DFT results

We ran DFT-r2SCAN on transjordanite (Ni2P) and found that its Ni d-band centre (occupied states only) is -2.71 eV. We ran DFT-r2SCAN on Ni2Si [P-62m, #189] and found that its Ni d-band centre (occupied states only) is -2.25 eV. When Ni2Si3P [Pn-3m] is calculated with DFT-r2SCAN, the Ni d-band centre (occupied states only) is -3.69 eV. We ran DFT-r2SCAN on Ni16O31F [P3m1, #156] and found that its Ni d-band centre (occupied states only) is -3.76 eV.